DFT results

Q: What does HSE06 give for a Si dangling bond back-bonded to three O atoms near the SiO2/Si(110) interface (4.3 Å into the amorphous SiO2 from interface 2, total charge 0, reaction: Si-H + HF → Si-F + H2) (remark: one path at one site in one model; not checked against measurements)?
A: The TS energy vs. isolated neutral passivated site + HF(g) is 1.52 eV, the energy of the final state with respect to the neutral passivated site alone and a free HF molecule is -1.08 eV and the reaction energy for infinitely separated reactants and products is -1.25 eV.